polar orthorhombic hafnium dioxide in #29, C dopant on an O site paired with H at an interstitial site, charge 0, spin 1/2, on the O site with 3 Hf at a mean 2.10 Å, about C1 symmetry, nucleus: Hf with 6 O at 2.07 to 2.22 Å, 1 C at 2.14 Å and 1 H at 2.55 Å, 2.14 Å from the atom with the most spin | PBEsol on HSE06 geometries (remark: this charge is never the stable one; the electron may be partly the host's own; the isotropic part lacks core polarization) | A_iso(¹⁷⁷Hf) -22.3 MHz | dipolar ¹⁷⁷Hf hyperfine coupling constant T (A∥ = a_iso + 2T) 1.07 MHz